DFT results

Crystal  Symmetry  Theory  me* [m₀]
YScTe3  No. 11  r2SCAN+rVV10  0.77
LaHfTa3O11  C2  r²SCAN  6.20
CrV2S6  No. 13  r2SCAN+rVV10  1.60
AgCuFeO4  C2/m  r2SCAN+U  3.10